NbPd3 (space group P6_3/mmc) by r2SCAN => 4d-projected electron count per Nb site in the occupied bands 4.0, EF-referenced center of mass of the occupied Nb 4d partial DOS -3.08 eV, 4d-projected electron count per Pd site in the occupied bands 9.2, EF-referenced center of mass of the occupied Pd 4d partial DOS -3.60 eV
ScAgBi2 (space group P4/nmm) by r2SCAN+rVV10 => 3d-projected electron count per Sc site in the occupied bands 1.9, EF-referenced center of mass of the occupied Sc 3d partial DOS -1.84 eV, 4d-projected electron count per Ag site in the occupied bands 9.8, EF-referenced center of mass of the occupied Ag 4d partial DOS -5.03 eV, 6s-projected electron count per Bi site in the occupied bands 1.8, EF-referenced center of mass of the occupied Bi 6s partial DOS -11.17 eV
Bi2CrSe4 (space group C2/m) by r2SCAN+rVV10 => plasma frequency 1.23 eV, RMS Fermi velocity 3.24 ×10⁵ m/s, bulk resistivity × electron mean free path 110 ×10⁻¹⁶ Ω m², minimum plasma frequency 0.82 eV, highest plasma frequency ωp in any direction 1.49 eV, resistivity scaling figure of merit ρλ for the best axis 84.0 ×10⁻¹⁶ Ω m²
C4H6O2S2 (space group P-1) by r2SCAN+rVV10 => 2p-projected electron count per C site in the occupied bands 2.6, centre of gravity of the occupied C 2p states with respect to the top of the valence band -6.17 eV, 1s-projected electron count per H site in the occupied bands 0.6, centre of gravity of the occupied H 1s states with respect to the top of the valence band -6.44 eV, 2p-projected electron count per O site in the occupied bands 4.5, centre of gravity of the occupied O 2p states with respect to the top of the valence band -5.33 eV
Cu3Ir3S8 (space group R-3m) by r2SCAN => unscreened Drude plasma energy 1.39 eV, smallest principal Drude plasma energy ħω_p 1.33 eV, lowest bulk plasmon energy 21.82 eV, total solar absorptance of an opaque surface 62 %, daylight transmission at 10 nm thickness 49 %, width of the hyperbolic region 0.00 eV
K6YbI8 (space group Fm-3m) by r2SCAN+rVV10 => mean Bader charge on potassium atoms 0.83 e, mean Bader charge on ytterbium atoms 1.49 e, mean Bader charge on iodine atoms -0.81 e
(C2H5N4)(NO3) (space group Cc) by r2SCAN+rVV10 => bulk elastic modulus 19 GPa
Sr2MnN3 (space group P-1) by r2SCAN => mean Mn spin magnetic moment including the spin polarization it induces 1.27 μ_B
Sc4AuGaO (space group Cmcm) by r2SCAN => real part ε1 of the complex permittivity for 633 nm light -1.1, optical dielectric constant (imaginary part, 633 nm) 20
YbCo4O8 (space group C2/m) by r2SCAN+U => mean atomic volume 10.9 Å3/atom
MgNiF5 (space group C2/c) by r2SCAN+U => enthalpy of formation -2.66 eV/atom
Fe15GaAl4 (space group P4/mmm) by r2SCAN => 3d-projected electron count per Fe site in the occupied bands 6.8, EF-referenced center of mass of the occupied Fe 3d partial DOS -2.64 eV, 4s-projected electron count per Ga site in the occupied bands 1.3, EF-referenced center of mass of the occupied Ga 4s partial DOS -7.54 eV, 4p-projected electron count per Ga site in the occupied bands 2.7, EF-referenced center of mass of the occupied Ga 4p partial DOS -4.02 eV
BaMgRhIn3 (space group Pmma) by r2SCAN => bulk elastic modulus 47 GPa
LaScIr (space group P4/nmm) by r2SCAN => real part ε1 of the complex permittivity for 633 nm light 0.71, optical dielectric constant (imaginary part, 633 nm) 15
Ba3ScNp2O9 (space group Cm) by r2SCAN => mean atomic volume 16.0 Å3/atom
LaRuAsO (space group P4/nmm) by r2SCAN => DOS at EF 0.21 per eV per atom
SrSn2Bi2 (space group P2_1/m) by r2SCAN+rVV10 => mean atomic volume 31.5 Å3/atom
FeCo3 (space group I4/mmm) by r2SCAN => Fe magnetic moment 2.87 μ_B
PtSn (space group Pnma) by r2SCAN => imaginary part of the dielectric constant due to interband transitions at 3 eV 13, imaginary part of the dielectric constant due to interband transitions at 5 eV 9.3
YIn2SnSe4 (space group P2/m) by r2SCAN+rVV10 => Y–Se nearest-neighbor distance 2.85 Å, In–Se nearest-neighbor distance 2.97 Å, Sn–Se nearest-neighbor distance 3.01 Å
Y2Co2SnSiC (space group Cm) by r2SCAN => Co–C nearest-neighbor distance 1.76 Å, Co–Si nearest-neighbor distance 2.31 Å, Co–Sn nearest-neighbor distance 2.51 Å, Y–C nearest-neighbor distance 2.56 Å
K2Li2ThSe4 (space group C2/m) by r2SCAN+rVV10 => enthalpy of formation -1.70 eV/atom
CaVSi2O6 (space group C2/c) by r2SCAN+U => largest magnetic moment from the spin density integrated over an atomic sphere 2.23 μ_B
CaY2Au (space group Cmcm) by r2SCAN => shear elastic modulus 13.6 GPa, E-modulus 36.7 GPa, Poisson coefficient 0.35, calculated density 5.73 g/cm^3, incompressibility K 40.4 GPa, universal anisotropy index A^U 3.4